{"compound": "reaction Ru(EtCp)* + O* → Ru(cyclo[C(CH2CH2)CHCHCHCH])* + OH* on Ru(10-11)", "method": "RPBE//rev-vdW-DF2", "E_act vs. separately adsorbed reactants [eV]": 1.78}
{"compound": "reaction Mo(N(CH3)2)2* + H* → Mo(N(CH3)2)* + HN(CH3)2* on Mo(110)", "method": "rev-vdW-DF2", "remark": "this method missed its lab check; the saddle is only one stage's, and another may be higher; DFT didn't follow the whole path", "E_act vs. separately adsorbed reactants [eV]": 1.73}